Computed values

Within PBEsol, Ti2Au3In3 in Amm2, orthorhombic is found to have a longest In bond length in the first coordination shell of 3.121 Å.
Within PBEsol, thortveitite-type In2Ge2O7 in C2/m (-1% uniaxial strain along [010]) is found to have a longest In bond length in the first coordination shell of 2.219 Å and an average strain perpendicular to the loading direction of 0.335 %.